Simulation summary

[RPBE//rev-vdW-DF2] reaction hfac* → CHC(CF3)O* + CF3CO* on Rh(100), hfac: hexafluoroacetylacetonate (remark: not checked against measurements): ΔE_rxn (species adsorbed separately) = -0.50 eV
[PBEsol on r2SCAN+rVV10 geometries] short-circuited metal-insulator-metal stack (metal: Mo(110), insulator: wurtzite Al₀.₆₇Sc₀.₃₃N(0001)), 8 cation planes thick, ordered alloy with zigzag chains of the rarer cation, bcc Mo strained to fit the film, abrupt single-domain model, with W in place of the metal of the electrode's first plane at its top interface, polarized toward the top interface (remark: not checked against measurements): shift in the top-interface electron SBH from the unmodified interface's = 0.06 eV
[r2SCAN] In-Ga-Zn oxide (amorphous, 3:1:1 metal atomic ratio), In atom (bonded to 5 O and 1 H; to 5 O without the defect; 2.18 Å from the defect) at interstitial H (charge -1; as H on metal; nearest metals In at 1.8 Å, In at 2.2 Å, In at 2.8 Å, Ga at 3.6 Å and In at 3.6 Å) (remark: not checked against measurements; a learned potential made the glass; the structure isn't a minimum in HSE06; usually not the lowest form at this charge; includes a lasting rearrangement of the glass; without the cell's charged background, about 0.2 eV higher per unit of positive charge; with the core hole its sign may differ): initial-state chemical shift of the In 1s binding energy from its mean in the defect-free film = -0.16 eV, initial-state contribution to the In 1s binding energy shift, referenced to the same atom with no defect present = 0.10 eV
[rev-vdW-DF2] hydroxylated (0001) surface of α-Al₂O₃ at a bridging OH coverage of 15.3 nm⁻², band of the antisymmetric C-H stretch of CH3 bonded to Si (6 modes per cell) at the reacting site before the step O-SiMe3* + Al2Me6 → O-Al2Me5* + SiMe4 (earlier: SiMe3(NMe2) binds at O-H and loses NMe2 as HNMe2), in-plane cell area of 1.4 nm² (remark: such values missed their lab check in r2SCAN+rVV10): harmonic band position averaged over modes with intensities as weights = 2997 cm-1